Simulation summary

compound  symmetry  system  method  remark  hole conductivity effective mass (directional harmonic mean) [m_e]
KLaSn2O6  I-42m  -2.25% biaxial strain in the (001) plane, other dimensions held  PBEsol  doubtful  1.401